When InCl3 (C2/m) is calculated with r2SCAN, the ρ_calc is 3.27 g cm⁻³ and the E_coh per atom is 2.97 eV per atom. As measured, it has a density of 3.45 g/cm³ (monoclinic, 293 K) and a cohesive energy of 2.92 eV per atom (heats of formation).
We ran r2SCAN+D4 on GeNb9O9Cl20F (Cm) and found that its ρ_calc is 3.52 g cm⁻³.
When NaNO2 (Imm2) is calculated with r2SCAN+rVV10, the ρ_calc is 2.27 g cm⁻³, the formation energy ΔEcp relative to the most competing phases is 31 meV atom⁻¹ and the E_coh per atom is 3.88 eV per atom. Experimentally, it has a density of 2.168 g/cm³ (β, 298 K).
When YCrS3 (Pnma) is calculated with r2SCAN, the ρ_calc is 4.13 g cm⁻³, the formation energy ΔEcp relative to the most competing phases is 20 meV atom⁻¹ and the E_coh per atom is 4.99 eV per atom.
We ran r2SCAN+rVV10 on palladium disulfide (P2_1/c, monoclinic) and found that its ρ_calc is 4.94 g cm⁻³, its formation energy ΔEcp relative to the most competing phases is -28 meV atom⁻¹ and its E_coh per atom is 3.87 eV per atom. When PdS2 (orthorhombic, Pbca) is measured, the density is 4.71 g/cm³.
We ran r2SCAN+rVV10 on MoB2Te4 (P-6m2, hexagonal) and found that its ρ_calc is 6.52 g cm⁻³, its formation energy ΔEcp relative to the most competing phases is 158 meV atom⁻¹ and its E_coh per atom is 4.13 eV per atom.
We ran r2SCAN+rVV10 on CuFe2O4H (R-3m) and found that its ρ_calc is 4.98 g cm⁻³, its formation energy ΔEcp relative to the most competing phases is 69 meV atom⁻¹ and its E_coh per atom is 4.78 eV per atom.
When YTh3C4 (Cmmm) is calculated with PBEsol, the ρ_calc is 9.71 g cm⁻³, the formation energy ΔEcp relative to the most competing phases is 82 meV atom⁻¹ and the D(EF) is 0.54 per eV per atom.
When CaAl2SiS6 (P4/ncc, tetragonal) is calculated with r2SCAN, the ρ_calc is 2.23 g cm⁻³, the formation energy ΔEcp relative to the most competing phases is 35 meV atom⁻¹ and the E_coh per atom is 4.51 eV per atom.
When Li3SnGe2 (Cmcm) is calculated with rev-vdW-DF2, the ρ_calc is 4.19 g cm⁻³, the formation energy ΔEcp relative to the most competing phases is 59 meV atom⁻¹ and the D(EF) is 0.24 per eV per atom.
When half-Heusler YNiBi is calculated with r2SCAN, the ρ_calc is 8.83 g cm⁻³, the formation energy ΔEcp relative to the most competing phases is -3 meV atom⁻¹ and the E_coh per atom is 4.44 eV per atom.
We ran r2SCAN+U on vanadium dioxide fluoride (Cc, monoclinic) and found that its ρ_calc is 3.48 g cm⁻³ and its formation energy ΔEcp relative to the most competing phases is 4 meV atom⁻¹.
When Nd6WO12 (R-3, rhombohedral) is calculated with r2SCAN, the ρ_calc is 7.14 g cm⁻³ and the formation energy ΔEcp relative to the most competing phases is -10 meV atom⁻¹.
We ran r2SCAN on CaPd2Cd (I4/mmm, tetragonal) and found that its ρ_calc is 8.11 g cm⁻³, its formation energy ΔEcp relative to the most competing phases is 38 meV atom⁻¹, its E_coh per atom is 3.42 eV per atom and its D(EF) is 0.28 per eV per atom.
When boron monoarsenide (P4_2/mnm, tetragonal) is calculated with r2SCAN, the ρ_calc is 4.92 g cm⁻³, the formation energy ΔEcp relative to the most competing phases is 154 meV atom⁻¹ and the E_coh per atom is 4.50 eV per atom. In the lab, BAs (zincblende, F-43m) shows a density of 5.22 g/cm³ (300 K).
When HfWC2 (P6_3/mmc, hexagonal) is calculated with r2SCAN, the ρ_calc is 14.35 g cm⁻³, the formation energy ΔEcp relative to the most competing phases is 17 meV atom⁻¹, the E_coh per atom is 8.03 eV per atom and the D(EF) is 0.02 per eV per atom.
We ran r2SCAN on CuBe2BS4 (P-42m) and found that its ρ_calc is 3.20 g cm⁻³, its formation energy ΔEcp relative to the most competing phases is 68 meV atom⁻¹ and its E_coh per atom is 4.45 eV per atom.
We ran r2SCAN on KBaCeSbO6 (F-43m, cubic) and found that its ρ_calc is 5.89 g cm⁻³, its formation energy ΔEcp relative to the most competing phases is -30 meV atom⁻¹ and its E_coh per atom is 5.32 eV per atom.
When LiCu (P6/mmm, hexagonal) is calculated with r2SCAN, the ρ_calc is 3.75 g cm⁻³, the E_coh per atom is 2.65 eV per atom and the D(EF) is 0.298 per eV per atom.
We ran r2SCAN+rVV10 on 2H-moly disulfide (P6_3/mmc, hexagonal) and found that its ρ_calc is 4.86 g cm⁻³, its formation energy ΔEcp relative to the most competing phases is 5 meV atom⁻¹ and its E_coh per atom is 5.04 eV per atom. Measurements on MoS2 (P63/mmc) find a density of 5.06 g/cm³ (hexagonal, molybdenite, 288 K) and a cohesive energy of 5.13 eV per atom (heats of formation).
We ran r2SCAN on Cd2Sn3O8 (C2/m) and found that its ρ_calc is 6.67 g cm⁻³, its formation energy ΔEcp relative to the most competing phases is 41 meV atom⁻¹ and its E_coh per atom is 4.32 eV per atom.
We ran r2SCAN on Sc2H2S (P63/mmc) and found that its ρ_calc is 3.28 g cm⁻³, its formation energy ΔEcp relative to the most competing phases is -19 meV atom⁻¹ and its D(EF) is 0.25 per eV per atom.
We ran r2SCAN+D4 on Ga5Bi2 (R-3m, rhombohedral) and found that its ρ_calc is 8.09 g cm⁻³, its formation energy ΔEcp relative to the most competing phases is 155 meV atom⁻¹ and its D(EF) is 0.41 per eV per atom.
We ran r2SCAN on Sc6Au5 (Immm, orthorhombic) and found that its ρ_calc is 9.21 g cm⁻³, its formation energy ΔEcp relative to the most competing phases is 71 meV atom⁻¹, its E_coh per atom is 4.50 eV per atom and its D(EF) is 0.74 per eV per atom.
When Cu2SiSe3 (Imm2, orthorhombic) is calculated with r2SCAN+rVV10, the ρ_calc is 5.31 g cm⁻³, the formation energy ΔEcp relative to the most competing phases is 25 meV atom⁻¹, the E_coh per atom is 3.87 eV per atom and the D(EF) is 0.05 per eV per atom. When Cu2SiSe3 (β, monoclinic, Cc) is measured, the density is 5.15 g/cm³.
We ran r2SCAN on La2MgC4 (P4/mbm, tetragonal) and found that its ρ_calc is 5.36 g cm⁻³, its formation energy ΔEcp relative to the most competing phases is 108 meV atom⁻¹, its E_coh per atom is 5.89 eV per atom and its D(EF) is 0.29 per eV per atom.
We ran r2SCAN on Pd2Be17 (P-6m2) and found that its ρ_calc is 3.67 g cm⁻³, its E_coh per atom is 3.94 eV per atom and its D(EF) is 0.181 per eV per atom.
When Ba2MnO4 (I4/mmm, tetragonal) is calculated with r2SCAN+U, the ρ_calc is 6.38 g cm⁻³ and the formation energy ΔEcp relative to the most competing phases is 27 meV atom⁻¹.
We ran r2SCAN on InAlSb2 (I-42d) and found that its ρ_calc is 4.99 g cm⁻³ and its formation energy ΔEcp relative to the most competing phases is 1 meV atom⁻¹.
When CaB2O4 (P63) is calculated with LDA, the ρ_calc is 3.46 g cm⁻³. In experiments on CaB2O4 (calciborite, Pccn), the density is 2.87 g/cm³ (single crystal, X-ray density, X-ray diffraction).
When Zr2BS (R-3m, rhombohedral) is calculated with r2SCAN, the ρ_calc is 5.68 g cm⁻³, the formation energy ΔEcp relative to the most competing phases is 23 meV atom⁻¹, the E_coh per atom is 6.49 eV per atom and the D(EF) is 0.31 per eV per atom.
When ordered In0.5Al1.5S3 (I4_1/amd, tetragonal) is calculated with HSE06, the ρ_calc is 3.25 g cm⁻³.